DFT results

According to detailed balance with unit sticking on RPBE//rev-vdW-DF2, CH2CHCHCCH2 adsorbed on Mo(111) (remark: the same calculation in rev-vdW-DF2 missed its lab check on binding energies) has a log₁₀ of the desorption rate coefficient in s⁻¹ at 200 °C of -4.1, a log₁₀ of the desorption rate coefficient in s⁻¹ at 300 °C of -0.1 and a log₁₀ of the desorption rate coefficient in s⁻¹ at 400 °C of 2.7.